Simulation summary

Within GW (G₀W₀@PBEsol), 4H-SiC (biaxially strained by +4.5% in the (0001) plane, cell otherwise fixed) is found to have a computed band gap of 2.7 eV. Experiment gives unstrained SiC (4H, P63mc) a band gap of 3.23 eV (approximate).